DFT results

1. Mg$_{2}$ZnS$_{2}$Se (Cmc2$_{1}$): DFT (LDA) calculated largest gap near E$_{F}$ 2.478 eV, calculated HOMO-LUMO energy gap ΔE$_{HL}$ 2.478 eV